According to r²SCAN+rVV10, Cd adatom on free-standing graphene with a hexavacancy (one six-membered ring missing) whose 6 rim atoms are replaced by O (at its landing site) has an atoms-in-molecules (AIM) charge on Cd of 0.06 e, a μ_Cd (Hirshfeld) of 0.00 μ_B, a total spin magnetic moment of 0 μ_B and a d_min(Cd–O) of 3.54 Å.

According to HSE06 ΔSCF on r²SCAN geometries, Pb_Si in β-Si₃N₄ (charge -2, atom: Pb with 4 N at 2.23 to 2.59 Å, part of the defect) (remark: such values missed their lab check, which had only other elements; the frozen core may make Pb's shifts too large) has a Pb 4f BE shift referenced to the lead-on-silicon defect with charge 0 of -2.16 eV.

At the a collision-limit estimate on ωB97M(2)//PBE0-D3(BJ) level, the gas-phase reaction Mn(MeCp)2 → Mn(MeCp) + MeCp (remark: not checked against measurements; far from the other functionals; a ground state's spin is unsure) shows a log10 of an upper bound on the high-pressure rate constant in s⁻¹ at 200 °C of -22.1, a log10 of an upper bound on the high-pressure rate constant in s⁻¹ at 300 °C of -14.4 and a log10 of an upper bound on the high-pressure rate constant in s⁻¹ at 400 °C of -9.0.

At the ωB97M-V/SMD//B3LYP-D4 with no outer waters level, the aqueous [Fe(NO₂)(H₂O)₅]²⁺ ion (pentagonal bipyramidal, sextet, ligand bound by 2 O; ligand, in any protonation state: nitrite) shows a HOMO eigenvalue of -10.848 eV, a lowest unoccupied MO energy (orbital may be spatially diffuse) of -2.268 eV, a solvation energy from a continuum solvent model of -995.5 kJ mol⁻¹ and an electric dipole moment with respect to the center of mass of 16.60 D.